DFT results

Crystal & Symmetry & System & Functional & Remark & Result & measured \\
\hline
rhombohedral MoTi$_{2}$Hf$_{2}$N$_{5}$ & No. 160 & - & PBE & - & E$_{f}$ -1.4 eV atom⁻¹ & - \\
rhombohedral NiRu$_{3}$Li$_{4}$O$_{8}$ & No. 166 & - & PET-OMat-S (machine-learned potential) & - & modulus of rigidity (Hill average) 44.87 GPa; isotropic Young's modulus in the Voigt–Reuss–Hill (VRH) scheme 118.3 GPa; single-crystal elastic constant C11 171.2 GPa; single-crystal elastic constant C12 80.92 GPa; single-crystal elastic constant C13 69.88 GPa; single-crystal elastic constant C33 195.9 GPa & - \\
Y2TiAlO6 & Fm-3m & - & PET-OMat-S (machine-learned potential) & without LO-TO splitting & highest optical phonon frequency at Γ 819 cm-1 & - \\
trigonal AlSbO$_{4}$ & No. 152 & at a pressure of 1.5 GPa & PBE & - & volume per atom 15 Å^3/atom & - \\
orthorhombic BiSbO$_{2}$Se$_{2}$ & No. 65 & - & HSE03 & - & theoretical electronic band gap 0.0 eV & - \\
TaN & P63mc & - & PET-OMat-S (machine-learned potential) & - & bulk modulus B$_{0}$ 237 GPa & TaN (phase not stated): bulk modulus 288 GPa \\
ZrSnSe4 & - & sheet, -0.8% biaxial strain in its plane & PBE+SOC & - & average DOS within approximately ±0.2 eV of the Fermi level 0.194 states/eV per atom & - \\
trigonal ordered Sn$_{0.3125}$Ge$_{0.4375}$Si$_{0.25}$ & No. 156 & - & PET-OMAD-S (machine-learned potential) & - & lowest ω$_{opt}$(Γ) (< 0 if imaginary) 22.52 cm-1 & - \\